Ca3ZnO4 (space group Pm)
functional: DD-r2SCANH
theoretical direct band gap: 4.803 eV

TiSTe (space group C2/m, #12)
functional: rev-vdW-DF2
remark: doubtful: it includes the strain energy of another functional's geometry
formation energy per atom: -1.08 eV atom⁻¹

SrCa2I6 (space group P-6)
functional: HSE06
remark: doubtful: it includes the strain energy of another functional's geometry
enthalpy of mixing ΔH_mix from the P-62m end members SrI2 and CaI2: -1.727 meV per atom

GaNaFr2ClF5 (space group I4mm, #107)
functional: PBEsol
one-third of the trace of the high-frequency dielectric tensor: 2.581
orientationally averaged refractive index in the long-wavelength limit: 1.607
birefringence Δn (n_e − n_o): -0.015

MgCdTeS (space group Pm), +3.6% shear strain between [001] and [010]
functional: PET-MAD-S 1.6 (machine-learned potential)
lowest ω_opt(Γ) (< 0 if imaginary): 27.81 cm⁻¹

AlIrF6 (space group R-3, #148)
functional: PBEsol
theoretical VBM–CBM gap: 2.17 eV

NbV (space group Fd-3m, #227)
functional: r²SCAN
lowest ω_opt(Γ) (< 0 if imaginary): 177.7 cm⁻¹

BaTeF6 (space group C2/m, #12)
functional: HSE06
remark: doubtful
lowest ω_opt(Γ) (< 0 if imaginary): -73.94 cm⁻¹

BaSr2CaSe4 (space group Cmmm)
functional: PBEsol
one-third of the trace of the high-frequency dielectric tensor: 5.589
orientationally averaged refractive index in the long-wavelength limit: 2.364

Be2Ge2P3As (space group C2, #5)
functional: PBEsol
cell volume per atom: 17.8 A^3/atom

CdAg2SiSTe3 (space group Cm, #8)
functional: HSE06
theoretical VBM–CBM gap: 1.13 eV

ordered Pt5Sn0.5Ge0.5 (space group P-1, #2)
functional: r²SCAN
volumetric mass density: 18.93 g/cm³
average nearest-neighbour interatomic distance: 2.677 angstrom
lattice parameter along the a axis: 4.795 angstrom
b-axis length: 6.200 angstrom
length of lattice vector c: 6.933 angstrom
mean separation ⟨d⟩ between germanium and its 12 closest neighbors: 2.790 angstrom

HfZr5Al3N3 (space group Cm)
functional: PBEsol
cell volume per atom: 16.0 A^3/atom

TaMgI4 (space group R-3m, #166)
functional: HSE06+D3(BJ)
remark: doubtful: a missing or small moment may come from starting with too little spin, or none
theoretical VBM–CBM gap: 0.00 eV

InBiSe2 (space group R-3m, #166)
functional: r²SCAN
arithmetic mean of the Voigt and Reuss shear moduli: 22.06 GPa
VRH-averaged elastic modulus E: 55.28 GPa
elastic constant C11: 76.54 GPa
elastic constant C12: 21.75 GPa
elastic constant C13: 27.05 GPa
elastic constant C33: 42.25 GPa

ScBr2I (space group C2/m, #12)
functional: HSE06+D3
mean separation ⟨d⟩ between iodine and its 2 closest neighbors: 2.878 angstrom

Au8VNb (space group Cmmm, #65)
functional: r2SCAN+D3(BJ)
formation energy per atom: -0.08 eV atom⁻¹

ZnCaSbH (space group R-3m, #166)
functional: PET-MAD-S 1.6 (machine-learned potential)
lowest ω_opt(Γ) (< 0 if imaginary): 62.28 cm⁻¹

Al2In2P3Sb (space group R3m, #160), (11-20) plane strained biaxially by -1%
functional: PBEsol
remark: without LO-TO splitting
top zone-centre optical mode: 435 cm⁻¹

InAl4N5 (space group I-4)
functional: PBEsol
arithmetic mean of the Voigt and Reuss shear moduli: 102.6 GPa
VRH-averaged elastic modulus E: 260.0 GPa
elastic constant C11: 295.7 GPa
elastic constant C12: 113.2 GPa
elastic constant C13: 147.7 GPa

Pb6HgSTe6 (space group R3m)
functional: GFN1-xTB (tight binding)
B_0: 94 GPa

Zn4HgCdS4Se2 (space group Cm, #8)
functional: LDA
remark: doubtful: it includes the strain energy of another functional's geometry
enthalpy of mixing ΔH_mix from the Imm2 end members HgZn2S2Se and CdZn2S2Se: -0.211 meV per atom

Ta4Ti (space group R-3m, #166)
functional: r²SCAN
lowest ω_opt(Γ) (< 0 if imaginary): 86.30 cm⁻¹

AlIn3NSb3 (space group Amm2, #38)
functional: PET-MAD-S 1.6 (machine-learned potential)
arithmetic mean of the Voigt and Reuss shear moduli: 20.33 GPa
VRH-averaged elastic modulus E: 54.07 GPa
ν_VRH: 0.330
Vickers hardness predicted by an empirical model: 3.070 GPa
v_L (polycrystal): 3.792 km s⁻¹
transverse wave speed c_T in a polycrystalline solid: 1.911 km s⁻¹